[r²SCAN] Pt4Ag (space group R-3m, No. 166): density = 18.94 g cm⁻³, formation energy ΔEcp relative to the most competing phases = 24 meV per atom, atomization energy per atom = 5.13 eV/atom, electronic DOS g(EF) = 1.24 per eV per atom
[r²SCAN] NiGeAs(110) (space group Pmn21, No. 31), no spin: surface formation energy = 0.9 J/m^2
[r²SCAN] Mg2Zr3Pd3 (space group P63/mcm, No. 193): volume = 19 Å³ per atom
[r²SCAN] Mn3Pd7 (space group Cmmm, No. 65): bulk modulus B = 156 GPa
[r²SCAN] Ni9Pt2Sb (space group P-3m1, No. 164): total magnetic moment per atom = 0.5 μB/atom
[r²SCAN] Nd4TiSn3O14 (space group R-3m, No. 166): bulk modulus B = 185 GPa
[r²SCAN+rVV10] MnHfBr6 (space group R3, No. 146): bulk modulus B = 16 GPa
[r²SCAN] ZnIn2SiN4 (space group I-42m), (102) surface: surface formation energy = 1.8 J/m^2
[r²SCAN+rVV10] Mg3HgS4 (space group P-43m): E_f = -1.3 eV/atom
[r²SCAN] NaNb3O8 (space group Pmmn, No. 59): elastic shear modulus = 25 GPa, elastic modulus (E) = 67 GPa
[HSE06] CaPbO3 (space group Pnma): calculated smallest valence-to-conduction band separation at the same k-point = 1.76 eV, density = 7.24 g cm⁻³, formation energy ΔEcp relative to the most competing phases = 26 meV per atom
[r²SCAN] K4U3O10 (space group I4/mmm, No. 139): site magnetic moment (max.) = 0.92 μB, μ_0M_s = 0.00 T, energy advantage of parallel spin alignment over the best alternative arrangement = -7 meV per magnetic atom